DFT results

Crystal & Symmetry & Functional & Result \\
\hline
IrTi$_{2}$Te$_{6}$ & C2/m & r2SCAN+rVV10 & C$_{abs}$/V of a small sphere in water (400–700 nm) 11 μm²/μm³; C$_{abs}$/V of a small sphere in water (700–1350 nm) 4.1 μm²/μm³ \\
ZnNi$_{4}$La$_{2}$As$_{3}$ & P$\bar{4}$m2 & r2SCAN & shear modulus G 53.2 GPa; elastic modulus 140 GPa; Poisson ratio 0.31; calculated density 7.92 g/cm³; bulk modulus (K) 123 GPa; Ranganathan–Ostoja-Starzewski anisotropy index 0.40 \\
BiAuY$_{4}$Se$_{2}$ & P2/m & r2SCAN+rVV10 & Bi 6p orbital occupancy per atom 3.8; barycentre of the filled part of the Bi 6p band referenced to the Fermi energy -2.70 eV; Se 4p orbital occupancy per atom 4.6; barycentre of the filled part of the Se 4p band referenced to the Fermi energy -4.79 eV \\
Bi$_{2}$Te$_{2}$Se & P2$_{1}$/m & r2SCAN+rVV10 & E(VB) − E(VB−1) 0.06 eV \\
BiCs$_{5}$H$_{2}$ & Cmcm & r2SCAN+rVV10 & average QTAIM charge of Cs 0.67 e; average QTAIM charge of Bi -1.84 e; average QTAIM charge of H -0.76 e \\
C28H24N2O4S4 & P-1 & r2SCAN+rVV10 & effective electron mass at 35° to the a direction 1.4 m_e; electron effective mass along an axis tilted 19 degrees from [11$\bar{1}$] 4.8 m_e; electron effective mass along an axis tilted 12 degrees from [111] 8.7 m_e \\
TiMo2Si6 & C222 & r2SCAN & imaginary dielectric function ε$_{2}$ (interband only) at 3 eV 19; imaginary dielectric function ε$_{2}$ (interband only) at 5 eV 23 \\
K4Y3USe8 & R-3m & r2SCAN+rVV10 & effective mass of electrons in the (001) plane 0.45 m_e; electron effective mass m$_{e}$* along the c direction 0.79 m_e \\
SnVSbO6 & P42nm & r2SCAN+U & bulk modulus 216 GPa \\
LaAl3(BO3)4 & R32 & r2SCAN & ⟨V$_{Bader}$⟩(La) 17.0 Å^3; ⟨V$_{Bader}$⟩(Al) 3.2 Å^3; ⟨V$_{Bader}$⟩(B) 1.4 Å^3; ⟨V$_{Bader}$⟩(O) 12.8 Å^3 \\
BaPd4BiP2 & P4/mmm & r2SCAN & reflectance dip wavelength 480 nm; reflectance at the dip 39 % \\
Sn$_{2}$AuMgSr & I$\bar{4}$m2 & r2SCAN & ε′(633 nm) 2.1; imaginary relative permittivity (2nk) at 633 nm 16 \\
Al$_{2}$FrF$_{7}$ & P2/m & HSE06 & calculated bandgap 8.72 eV \\
K3Pm3ThSe8 & R-3m & r2SCAN+rVV10 shifted to the HSE06 gap & refractive index in the long-wavelength limit 2.29; ε$_{∞}$ 5.24; index of refraction n for 589 nm light 2.45; long-wavelength Δn 0.176; double refraction for 589 nm light 0.242; direct absorption onset at α = 1 μm⁻¹ 3.15 eV \\
GaIr$_{2}$LaSi & I4mm & r2SCAN & minimum Ir–Si interatomic distance 2.38 Å; minimum Ir–Ga interatomic distance 2.51 Å; minimum La–Ga interatomic distance 3.23 Å \\
TiCoIr2 & P4/mmm & r2SCAN & zz component of the Ti electric-field-gradient tensor in its principal axis system -1.25 ×10²¹ V/m²; asymmetry parameter of the electric field gradient at Ti 0.00; unsigned quadrupole coupling constant (QCC) of Ti 7.47 MHz; maximum titanium nuclear quadrupole resonance (NQR) frequency 1.60 MHz; zz component of the Co electric-field-gradient tensor in its principal axis system -2.94 ×10²¹ V/m²; asymmetry parameter of the electric field gradient at Co 0.00 \\